Simulation summary

| compound | space group | method | heat of formation [eV per atom] |
|---|---|---|---|
| AlGe$_{4}$ | No. 88 | DFT-r2SCAN | 0.1 |
| Hf$_{6}$MnCo$_{9}$Si$_{2}$ | No. 164 | DFT-r2SCAN | -0.4 |